At the DFT-r2SCAN level, CaLa₃Sb₄S₁₂ (P1, #1) shows a crystal density of 4.42 g/cm3, an energy above the convex hull of competing phases of 74 meV atom⁻¹, an E_coh of 4.25 eV per atom and a total density of states (TDOS) at EF of 0.29 per eV per atom. According to DFT-PBEsol, La2AgSb3O11 (Pn-3) has a total magnetic moment per atom of 0.0 μB per atom. At the r2SCANh level, Lu₁₄YAgBi₁₆O₄₈ (P1, #1) shows a calculated band gap in the presence of spin-orbit coupling of 1.80 eV, a crystal density of 9.05 g/cm3 and an energy above the convex hull of competing phases of 59 meV atom⁻¹. At the DFT-r2SCAN level, the BiIrSe (001) surface (Pbca, #61) (remark: on (001), next to Ir) shows a DFT-r2SCAN energy of side-by-side H₂ dissociation products of -0.50 eV. According to DFT-r2SCAN, the ScMnB₂ (201) surface (Pnma, #62) has a surface energy of 2.4 J m-2. At the DFT-HSE06 level, ZnSc₄In₂SnS₁₂ (P2₁, #4) shows a calculated band gap in the presence of spin-orbit coupling of 2.83 eV. At the DD-RSH-CAM with spin-orbit coupling level, cubic Lu₂Ge₂O₇ shows a calculated VBM–CBM gap of 6.7 eV. At the DFT-HSE06 level, LuAuSn (F-43m, #216) shows a calculated VBM–CBM gap of 0.1 eV.